DFT results

PBEsol (partly with r2SCAN force constants) + T-matrix and Boltzmann transport run on ZnInGaO4 (zinc indium gallium oxide) in #160, substitutional N on the O site (N_O), ordered configuration, O site (3 Ga, 1 Zn neighbors), charge state q = 0, 1 unpaired e⁻, orientationally averaged (remark: the same calculation in r2SCAN missed its lab check; leaves out scattering by the defect's spin or reorientation; the real, disordered material conducts heat much less well) finished: κ_L at 300 K with 1 × 10¹⁷ defects/cm³ = 23.2 W/mK, lattice thermal conductivity (LTC) with 1 × 10^18 defects/cm^3 at T = 300 K = 23.2 W/mK, κ_ph (T = 300 K, n_def = 1 × 10¹⁹ cm⁻³) = 23.1 W/mK, lattice thermal conductivity at 300 K for a defect concentration of 1 × 10²⁰ cm⁻³ = 22.4 W/mK, lattice thermal conductivity at 300 K for a defect concentration of 1 × 10²¹ cm⁻³ = 18.5 W/mK
r²SCAN run on polar o-HfO2 co-doped with cation-site Al (6.25%) and anion-site F (3.12%), zero stress, single Hf30Al2O62F2 SQS cell, homogeneous polarization switching with polar and spacer layers interchanged (remark: the same calculation in r2SCAN+rVV10 missed its lab check; real films switch at far lower fields) finished: intrinsic coercive field from the maximum slope of the switching path, forward = 15.5 MV/cm, homogeneous-switching coercive field from the path's steepest slope, backward = 15.9 MV/cm
ωB97M-V//ωB97X-D3(BJ) run on gas-phase dissociation 1-C6H12⁺ → CH3CH2CH2CHCHCH2⁺ + H, parent molecule: 1-hexene (remark: not checked against measurements) finished: 0 K dissociation energy = 1.60 eV
HSE06 ΔSCF on r2SCAN+rVV10 geometries run on non-crystalline SiO2 carrying 4.1 OH per nm² of surface, C atom (in C6H6N; bonded to 2 C and N) of the adsorbed product of the step OH* + aniline → NHPh* + H2O, surface coverage 0.69 nm⁻² (remark: not checked against measurements; one small patch, and a learned potential made the glass; the surface is metastable, as it has a lower form; the product may have lower forms) finished: C 1s core-level shift relative to C bonded to N and 2 C in gas-phase aniline = 0.01 eV
LDA + Kubo-Greenwood on PBEsol geometries run on amorphous solid TiAl, melt-quenched, static structure (remark: the same calculation in r2SCAN missed its lab check on glasses; a learned potential made the glass) finished: residual (temperature-independent) part of the resistivity = 183 micro-ohm cm
r2SCAN+rVV10 run on Ru(0001) (clean surface), tricarbonyl(trimethylenemethane)ruthenium adsorbed on a full inhibitor layer of benzotriazole (bound by benzotriazole → C6H5N3*; 1.9 per nm²), 1.57 nm² supercell (remark: not checked against measurements) finished: molecular adsorption energy (negative if bound) = -0.83 eV
r²SCAN run on near-interface N–H complex (N on the Si site) in Al2O3/Si(001), top interface Al2O3/Si(001), no. 1, 3.5 Å on the Si side (remark: one site in one model; the passivant doesn't stay bonded at the defect; this method missed its lab check) finished: Si–H bond length in charge state 0 = 1.478 angstrom, silicon–hydrogen harmonic stretching wavenumber, charge state 0 = 2235 1/cm, anharmonic Si-H stretch LVM frequency, charge state 0 = 2147 1/cm, harmonic Si–²H stretching frequency, charge state 0 = 1608 1/cm, ν_anh(Si-D), charge 0 = 1563 1/cm
r2SCAN+rVV10//rev-vdW-DF2 run on Al(N(CH3)2)I2(ad) dissociation to Al(N(CH3)2)I(ad) + I(ad) over Al3Ti(110) (Al termination) (remark: this method puts whole depositions too far uphill) finished: ΔE_rxn (species adsorbed separately) = 0.00 eV
ωB97M-V//ωB97X-D3(BJ) run on the product complex of the gas-phase abstraction RuOF4 + SiH3 → RuOF3 + SiH3F, doublet (remark: not checked against measurements) finished: relative enthalpy at 298 K (vs. separated reactants) = -409.6 kJ/mol
r2SCAN+rVV10 run on clean TiN(100), reaction Ru(EtCp)2 → C14H17Ru* + H* (by C-H scission, on the surface's metal atoms; Ru(EtCp)2 = bis(ethylcyclopentadienyl)ruthenium) at a full inhibitor layer of 1,3-dimethylimidazol-2-ylidene (bound by IMe → C5H7N2* + ½ H2; 3.4 per nm²), 1.78 nm² supercell (remark: not checked against measurements; its electronic state is in doubt) finished: activation energy E_a referenced to the adsorbed state = 2.09 eV
ωB97M-V//ωB97X-D3(BJ) run on the gas-phase ion-pair formation e⁻ + AsH2 → AsH⁺ + H⁻ + e⁻ (remark: not checked against measurements) finished: thermochemical threshold at 0 K = 11.60 eV
one-shot HSE06 on r2SCAN+rVV10 orbitals and geometries run on isolated slab with 6 metal-atom layers built from bulk ferroelectric Pca21 HfO2 in the (001) orientation, polar c axis, bare surfaces, positive and negative faces defined by the polarization before relaxation (remark: not checked against measurements; the film left that phase as it relaxed, and what it became depends on the search; the k-mesh can miss a band edge) finished: ionisation potential at the positive polar surface = 8.19 eV, ionisation energy at the polarisation's negative face = 8.19 eV, EA of the positively polarized surface = 2.76 eV, P− surface electron affinity = 2.76 eV, calculated E_gap (counting any surface states) = 5.43 eV
optB86b-vdW on r2SCAN geometries run on IrO2 (iridium oxide) in #136, substitutional Al on the O site (Al_O), Δμ_i ≤ 0 and vacancy E_f ≥ 0 as the only bounds on the rich limits, no limits from other compounds (remark: not checked against measurements) finished: heat of solution of bulk aluminum at the Ir-rich limit = 0.93 eV, heat of solution of bulk aluminum at the O-rich limit = 2.35 eV
RPBE//rev-vdW-DF2 run on Cl atom transfer from adsorbed SiCl4 to the Si-terminated CoSi2(111) surface, leaving SiCl3* (remark: not checked against measurements) finished: ΔE_rxn (species adsorbed separately) = -0.33 eV
RPBE//rev-vdW-DF2 run on MoO(CH2CHCH2) adsorbed on Mo(321) (remark: the same calculation in rev-vdW-DF2 missed its lab check) finished: formation energy (reference phases: Mo(s), CH4(g), H2O(g), H2(g)) = 1.44 eV
PBE0-D3(BJ)//ωB97X-D3(BJ) run on gas-phase dissociative electron attachment e⁻ + GaMe2(NEtMe) → GaMe2⁻ + NEtMe (remark: not checked against measurements) finished: thermochemical threshold at 0 K = 2.35 eV
HSE06 run on cubic BAs, Fe interstitial defect (Fe_i), neutral charge state, spin magnetic moment 2 μ_B (remark: from a small supercell, whose images affect the defect strongly) finished: Fe self-force constant (same in all directions) = 11.0 eV/Å²
CCSD(T)//ωB97X-D3(BJ) run on dissociative electron attachment to gas-phase CH2FCF3 yielding F⁻ and CF3CH2, parent molecule: 1,1,1,2-tetrafluoroethane (remark: not checked against measurements) finished: thermochemical threshold at 0 K = 1.34 eV
LAK on r2SCAN geometries run on amorphous In-Ga oxide (In:Ga = 1:5), Ga atom (bonded to 5 O at 1.91 to 1.98 Å), defect-free, quenched sample 2 (remark: such values missed their lab check; a learned potential made the glass) finished: ⁷¹Ga quadrupolar coupling constant C_Q = 25.3 MHz
rev-vdW-DF2//r2SCAN+rVV10 run on hydroxylated monoclinic ZrO2(-111) with 4.5 bridging OH/nm², reaction O-H* + O-Zr(NEtMe)3* → (O)2Zr(NEtMe)2* + HNEtMe (later ligand exchange; following O-H* + Zr(NEtMe)4 → O-Zr(NEtMe)3* + HNEtMe; the grafted Zr is bonded to two O of the surface), 1.33 nm² surface cell (remark: r2SCAN+rVV10 missed its lab check on barriers) finished: activation energy = 1.03 eV, ΔE‡_rev (adsorbed products) = 0.58 eV
ωB97M(2)//PBE0-D3(BJ) run on gas-phase reaction Cr(CO)5(CNMe) → Cr(CO)5 + CNMe, CNMe: methyl isocyanide (remark: this method missed its lab check) finished: bond dissociation enthalpy at 298 K = 207.7 kJ/mol
rev-vdW-DF2//r2SCAN+rVV10 run on clean AlN(0001)-2×2 with Al adatoms, reaction SiH4(g) → SiH3* + H* (dissociative adsorption; SiH3 goes to the Al adatom and H to the Al rest atom) at an adatom and the nearest rest atom (bare Al and bare Al), 1.00 nm² cell (remark: r2SCAN+rVV10 missed its lab check on barriers; other bonds change too) finished: activation barrier (from an intermediate) = 0.37 eV, E(TS) − E(separated reactants) = -0.35 eV
binary-encounter-Bethe (BEB) theory on Hartree-Fock orbitals with an ωB97M-V threshold run on gaseous HiPr-fmd, name: N,N'-diisopropylformamidine finished: peak electron-impact total ionization cross section (TICS) = 22.1 Å²
r2SCAN with a full core hole run on In-Ga-Zn oxide (amorphous, 1:3:2 metal atomic ratio), O atom (neighbours Ga at 1.85 Å (which has 4 O), Ga at 1.88 Å (4 O), In at 2.12 Å (5 O); 3.12 Å from the defect) at an O vacancy (charge +2; the missing O was bonded to 1 In and 2 Ga; nearest metals Ga at 2.2 Å, In at 2.6 Å, Ga at 3.0 Å, Zn at 3.4 Å and In at 3.5 Å), 1 eV broadening applied, energy calibrant: measured ZnO peak (remark: not checked against measurements; a learned potential made the glass; includes a lasting rearrangement of the glass) finished: σ_peak (O K-edge absorption, 1st of 4 peaks) = 0.97 Mb, peak absorption cross section at the oxygen K edge (2nd peak out of 4) = 0.93 Mb, absolute height of the 3rd of 4 oxygen K-edge absorption peaks = 0.90 Mb, maximum cross-section of the 4th of 4 peaks in the O K-edge absorption spectrum = 0.45 Mb